DFT results

When an O atom (bonded to 1 In and 2 Ga; 3.89 Å from the defect) at an O vacancy holding one H (charge -1; as H on metal; the missing O was bonded to 1 In and 2 Ga; nearest metals In at 1.8 Å, Ga at 2.0 Å, Ga at 2.2 Å, Ga at 3.3 Å and Ga at 3.5 Å) in amorphous indium gallium oxide with an atomic In:Ga ratio of 1:5 is calculated with LAK on r2SCAN geometries (remark: such values missed their lab check; a learned potential made the glass; metals trap two of the electrons, and in HSE06 such forms are almost never as stable as charge +1), the ¹⁷O C_Q is 5.72 MHz.